[binary-encounter-Bethe (BEB) theory on G0W0 levels//ωB97X-D3(BJ)] gaseous AsMe3, name: trimethylarsine (remark: not checked against measurements): total electron ionization cross section at 70 eV = 14.2 Å², total electron ionization cross section at 100 eV = 13.4 Å², total electron ionization cross section at 200 eV = 10.3 Å², total electron ionization cross section at 500 eV = 5.83 Å², total electron ionization cross section at 1000 eV = 3.48 Å²
[r2SCAN] interstitially incorporated Pd in amorphous Ti38B25N37, largest-void insertion with ionic relaxation, mean of the per-site values (remark: a learned potential made the glass): Q_B(Pd) at the TS of the lowest-E_a hop = -0.40 e, V_B(Pd) at the TS of the lowest-E_a hop = 18.3 Å^3, magnetic moment of Pd at the saddle point of the jump with the lowest migration barrier = 0 Bohr magnetons, nearest-neighbour distance of Pd at the saddle point of the lowest-barrier hop = 2.13 Å
[rev-vdW-DF2] crystalline Se2Cl2, molecular crystal in the P21/c structure, primitive cell of 4 formula units (remark: the crystal's bond lengths may be wrong, to judge by measurements): density ρ = 3.314 g/cc, lattice parameter (unique axis) = 13.554 Å, lowest zone-center optical phonon frequency = 19 cm-1
[r2SCAN molecular dynamics] GaSb in F-43m, recoiling Ga atom, bonded to 4 Sb, 144-atom cell at 0 K, kicked about 3° off [100], 53° from pointing at a bonded neighbour, on a line that passes 2.0 Å from the Sb atom 4.7 Å ahead, one trajectory after a recoil of 13.1 eV: PKA displacement at t = 59.17 fs = 2.97 Å, PKA displacement at t = 89.15 fs = 4.06 Å, PKA displacement at t = 132.81 fs = 4.46 Å, PKA displacement at t = 198.34 fs = 4.49 Å, PKA displacement at t = 295.84 fs = 4.97 Å, PKA displacement at t = 438.34 fs = 5.19 Å
[LAK ΔSCF on r2SCAN geometries] amorphous SiO2 film with Ru(0001) top and bottom electrodes and 1.1 × 10¹⁴ cm⁻² of extra oxygen, added Al atom (bonded to 1 O at 1.88 Å and 8 Ru at 2.68 to 2.86 Å; in the electrode's outer plane) at Al on Ru's site (in the electrode's outer plane) in a stack (remark: atoms' shifts narrowly missed their lab check; one small model of the interface; the oxide's binding energies are probably too high): Fermi-level-referenced Al 2p binding energy (calibrated with one measured line) = 72.98 eV
[PW6B95-D3(BJ)//ωB97X-D3(BJ)] intermediate minimum on the potential energy surface for the gas-phase ligand exchange IrF6 + Ga(CH3)3 → Ir(CH3)F5 + Ga(CH3)2F, quartet, reactive bonds: old Ir-F and new Ga-F only (remark: not checked against measurements; strong spin-orbit coupling is left out): ΔH(298 K) relative to separated reactants = -179.0 kJ/mol
[HSE06 on r2SCAN geometries] amorphous mixed oxide of indium, gallium and zinc in the atomic proportions 5:1:6, H atom (neighbours Zn at 1.66 Å (which has 3 O), Zn at 1.74 Å (3 O); nearest O at 2.64 and 2.93 Å) at an O vacancy holding two H (charge +2; as one H on metal and a hydroxyl; the missing O was bonded to 1 In and 2 Zn; nearest metals Zn at 1.9 Å, Zn at 2.0 Å, In at 2.2 Å, Zn at 2.7 Å and Zn at 3.1 Å) (remark: such values missed their lab check, which had only other elements; a learned potential made the glass): ²H quadrupole coupling constant C_Q = 0.070 MHz, quadrupole asymmetry parameter η = 0.30
[LAK on r2SCAN geometries] amorphous Ga-Zn oxide (Ga:Zn = 1:5), Zn atom (bonded to 4 O; 3.83 Å from the defect) at an O vacancy (charge 0; the missing O was bonded to 1 Ga and 3 Zn; nearest metals Ga at 1.4 Å, Zn at 1.7 Å, Zn at 2.0 Å, Zn at 2.3 Å and Zn at 3.4 Å) (remark: such values missed their lab check; a learned potential made the glass): ⁶⁷Zn quadrupolar coupling constant C_Q = 17.2 MHz
[RPBE//rev-vdW-DF2] dissociation of adsorbed N2 into 2 N adatoms on Ru(10-15) with NH preadsorbed at 8.9 nm⁻², lateral cell area: 1.35 nm² (remark: the barrier may be too high, as the path starts above the reactants' lowest state; the reactant is unbound in this method, so this means little): reaction barrier measured from the adsorbed reactant = 1.36 eV
[LAK on r2SCAN geometries] a-In-Zn-O (cation ratio In:Zn = 1:5), O atom (bonded to 2 In and 2 Zn; 3.54 Å from the defect) at interstitial H (charge -1; as H on metal; nearest metals Zn at 1.6 Å, Zn at 1.8 Å, Zn at 2.2 Å, Zn at 3.3 Å and Zn at 3.3 Å) (remark: such values missed their lab check; a learned potential made the glass; usually not the lowest form at this charge; includes a lasting rearrangement of the glass): ¹⁷O quadrupole coupling constant (C_Q) = -2.50 MHz
[r2SCAN+rVV10] stibnite Sb2S3 in Pnma, interstitial F: net atomic charge of F from Bader analysis, defect charge state +1 = -0.76 e, net atomic charge of F from Bader analysis, defect charge state -1 = -0.80 e
[binary-encounter-Bethe (BEB) theory on Hartree-Fock orbitals with an ωB97M-V threshold] gaseous [InBr3]2, name: indium tribromide dimer (remark: this method missed its lab check): peak total electron-impact ionisation cross-section = 28.7 Å²
[r2SCAN] amorphous mixed oxide of indium, gallium and zinc in the atomic proportions 5:1:3, O atom (bonded to 2 In, 1 Ga and 1 Zn; 3.33 Å from the defect) at an O vacancy (charge +2; the missing O was bonded to 3 In and 1 Zn; nearest metals Zn at 2.1 Å, In at 2.5 Å, In at 2.6 Å, In at 2.8 Å and Zn at 3.1 Å) (remark: such values missed their lab check; a learned potential made the glass; includes a lasting rearrangement of the glass): ¹⁷O quadrupole coupling constant (C_Q) = 2.93 MHz, quadrupole asymmetry parameter η = 0.33
[DD-PBE0 on HSE06 geometries] HfO2 in Pca2_1, C_O-C_O complex, charge -1, spin 1/2, on the O site with 4 Hf at a mean 2.18 Å and the O site with 4 Hf at a mean 2.18 Å, about C1 symmetry, nucleus: O with 4 Hf at 2.12 to 2.22 Å, 2.83 Å from the atom with the most spin (remark: the electron may be partly the host's own): isotropic part of the ¹⁷O hyperfine tensor = -6.34 MHz, uniaxial hyperfine constant b of the oxygen-17 nucleus (A∥ = a + 2b) = -1.62 MHz, ¹⁷O NQCC = -1.41 MHz, ∫(ρ↑ − ρ↓) dV over the atom's Voronoi cell = 0.011 electrons
[HSE06 on r2SCAN geometries] amorphous mixed oxide of indium, gallium and zinc in the atomic proportions 2:3:1, In atom (bonded to 5 O; 3.37 Å from the defect) at interstitial H (charge -1; as H on metal; nearest metals Ga at 1.7 Å, In at 1.9 Å, Ga at 2.8 Å, Ga at 3.0 Å and Ga at 3.0 Å) (remark: such values missed their lab check, which had only other elements; a learned potential made the glass; usually not the lowest form at this charge): ¹¹⁵In quadrupolar coupling constant C_Q = 335 MHz
[r2SCAN+rVV10 on r2SCAN geometries] interstitially incorporated Rh in amorphous TiSi2O6, charge state 0, averaged over cells (remark: not checked against measurements; a learned potential made the glass): energy barrier to migrate 10 Å from the most stable site = 1.04 eV
[ωB97M-V/C-PCM//B3LYP-D4] the aqueous cleavage of the Si-C bond of SiF3-CH3 (a cluster model of a low-k organosilicate) by H3PO4, 3 further explicit waters, etchant at 1 mol/L, associative path (remark: this method missed its lab check): free energy ΔG of the reaction intermediate referenced to infinitely separated reactants (adduct, 25 °C) = 32.1 kJ/mol
[rev-vdW-DF2] CH3CH2O on the hfac-covered Rh(111) surface (1.3 hfac nm⁻²), 1.57 nm² cell, hfac: hexafluoroacetylacetonate (remark: this method missed its lab check on clean surfaces; the clean surface's cell may differ in width): change in E_ads with respect to the pristine surface (positive = less strongly bound) = -0.24 eV
[PBEsol] interface diffusion of F along the Cu(111)‖3C-SiC(111) coincidence interface (Si-terminated 3C-SiC), near-coincidence 13:9 cell, rotated through 13.9°, SiC layer under -1.4% and -1.4% in-plane strain (remark: the same calculation in r2SCAN missed its lab check; an idealized interface): Q ∥ [-101] (incl. any defect formation) = 2.34 eV, Q ∥ [1-21] (incl. any defect formation) = 2.34 eV, activation energy in the easiest direction minus the bulk value = 1.13 eV, activation energy in the easiest direction minus the bulk value, plus the segregation energy = -1.06 eV
[rev-vdW-DF2 on r2SCAN+rVV10 geometries] amorphous La2Si2O7, reaction La-O + H2 → La-H + H-O of one molecule with one La-O bond, mean over 3 typical bonds (remark: the same calculation in r2SCAN+rVV10 missed its lab check on reaction energies; a learned potential made the glass; the search is unsure in glasses with a metal; many such bonds gave no path; at some sites the attacked bond doesn't fully break): reaction energy ΔE referenced to the isolated molecule and the bare glass, negative if favorable = 1.71 eV
[PBE0-D3(BJ)/SMD//B3LYP-D4] the aqueous cleavage of the Mo-O bond of MoO2(OH)-OMoO2OH (a cluster model of MoO3) by OH⁻, no further explicit waters, etchant at 1 mol/L, hydrolysis (remark: this method missed its lab check; includes the metal's uptake of water; the metal may hold too few waters; with so few waters the separated reactants lie too high, so the etchant seems too reactive; forms with a further bridge, which can be much lower, were left out): free energy of the pre-reaction complex with respect to the isolated reactants at 25 °C = -150.4 kJ/mol, G(TS) − ΣG(isolated reactants) for Mo–O bond cleavage at 25 °C = -123.5 kJ/mol, ΔG(separated reactants → product complex) at 25 °C = -130.4 kJ/mol
[PBEsol] pristine Mo(110) slab, band of the rock of CH3 bonded to C (mixed with the C-C stretch of CH3 bonded to C; the 3rd highest in wavenumber of 8 such; 2 modes per cell) at the reacting site after the step SiH3(NiPr2) → SiH3* + NiPr2*, A_cell = 1.1 nm² (remark: not checked against measurements; the product may have lower forms): surface-normal component of the infrared intensity per cell = 0.1 km/mol
[r2SCAN+rVV10] β-Si3N4(0001) with 6.0 NH2/nm² and 6.0 NH/nm², band of the symmetric N-H stretch of weakly hydrogen-bonded NH2 bonded to Si (5 modes per cell) at the reacting site after the step N-H* + MoF6 → N-MoF5* + HF, A_cell = 1.5 nm² (remark: such values missed their lab check in r2SCAN+rVV10; other bonds also changed, which the equation doesn't show; the product may have lower forms): harmonic frequency ω of the band's lowest-frequency mode = 3472 cm-1, upper end of the band's harmonic frequency range = 3542 cm-1, ω_harm for an E-field along the surface normal = 3499 cm-1, ν̃_harm for in-plane polarised light = 3518 cm-1
[transition-state theory on r2SCAN+rVV10] amorphous InGaZnO4 with 6.9 OH groups per square nanometer, reaction O-H* + O-SiHCl2* → (O)2SiHCl* + HCl (later ligand exchange; following O-H* + SiHCl3 → O-SiHCl2* + HCl; the grafted Si is bonded to one O of the surface), lateral cell area of 1.16 nm² (remark: this method missed its lab check on barriers; may be largely strain; one patch of a glass that a learned potential made): log10 k (k in s⁻¹) at 100 °C = 3.8, log10 k (k in s⁻¹) at 200 °C = 5.5, log10 k (k in s⁻¹) at 300 °C = 6.5, log10 k (k in s⁻¹) at 400 °C = 7.3